Calculated properties

NaC10 in Cmmm | r2SCAN+rVV10 | net magnetic moment μ: 0.00 μB/atom
K₂PdICl₄ in P2₁/c, No. 14 | HSEsol | net magnetic moment μ: 0.00 μB/atom
Hf₃Ir₃PbBi₂ in Imm2, No. 44 | r2SCAN | net magnetic moment μ: 0.00 μB/atom
Rb₂NiH₄ in I4/mmm, No. 139 | r2SCAN | net magnetic moment μ: 0.00 μB/atom
BaHgGeS₄ in Ama2, No. 40 | r2SCAN+rVV10 | net magnetic moment μ: 0.00 μB/atom
Bi₂MnSe₄ (manganese bismuth selenide) in C2/m, No. 12 | r2SCAN+rVV10 | net magnetic moment μ: 0.00 μB/atom
LiNiSi in P6₃/mmc, No. 194 | r2SCAN | net magnetic moment μ: 0.00 μB/atom
Cs₄SiTe₄ in I4̄2m, No. 121 | PBE | net magnetic moment μ: 0.00 μB/atom
GdPdAuIn in R3̄m, No. 166 | r2SCAN | net magnetic moment μ: 0.00 μB/atom
BeB2CN4 in I-4 | r2SCAN | net magnetic moment μ: 0.00 μB/atom
Mg₄Ni₂GeO₈ in I4/mmm, No. 139 | HSE06 | net magnetic moment μ: 0.00 μB/atom
FeTeSe in Pmn2₁, No. 31 | r2SCAN | net magnetic moment μ: 0.00 μB/atom
Rb₂Nb₂F₁₁ in I4/mmm, No. 139 | r2SCAN (remark: the magnetic order is undecided) | net magnetic moment μ: 0.07 μB/atom
NaU3O8 in P-62m | r2SCAN+rVV10 | net magnetic moment μ: 0.00 μB/atom
NaMnO2 in Pmmn | PBE+U | net magnetic moment μ: 0.00 μB/atom
Na₂CoGaO₄ in R3̄m, No. 166 | r2SCAN+U | net magnetic moment μ: 0.00 μB/atom
LiBaSb in P6̄m2, No. 187 | HSEsol | net magnetic moment μ: 0.00 μB/atom
Mn₃CoH₅ in C2/c, No. 15 | r2SCAN | net magnetic moment μ: 0.00 μB/atom
LiV₄O₄F in I4/mmm, No. 139 | r2SCAN | net magnetic moment μ: 0.00 μB/atom
NaInSe₂ in I4/mcm, No. 140 | HSEsol | net magnetic moment μ: 0.00 μB/atom
Mn₂FeNi₄Al in P4/mmm, No. 123 | r2SCAN | net magnetic moment μ: 1.69 μB/atom
YHfNbO6 in Pc | PBE | net magnetic moment μ: 0.00 μB/atom
Mn₂TeO₆ in Pmn2₁, No. 31 | PBE | net magnetic moment μ: 0.00 μB/atom
Sr₃Si₂O₇ in I4/mmm, No. 139 | r2SCAN | net magnetic moment μ: 0.00 μB/atom
Ti₃O in P6₂22, No. 180 | r2SCAN | net magnetic moment μ: 0.00 μB/atom
IrOF₄ in C2/c, No. 15 | r2SCAN+rVV10 | net magnetic moment μ: 0.00 μB/atom
Sc₂AlTe₂Br₅ in C2/m, No. 12 | r2SCAN+D4 | net magnetic moment μ: 0.00 μB/atom
CsYV₂O₇ in R3m, No. 160 | r2SCAN | net magnetic moment μ: 0.00 μB/atom
Li₅In₄ in P3̄m1, No. 164 | r2SCAN | net magnetic moment μ: 0.00 μB/atom
Na₂ZnSn in P1, No. 1 | r2SCAN | net magnetic moment μ: 0.00 μB/atom
Cr2F5 in C2/c | PBE | net magnetic moment μ: 0.00 μB/atom
SbCCl₉ in R3, No. 146 | r2SCAN+D4 | net magnetic moment μ: 0.00 μB/atom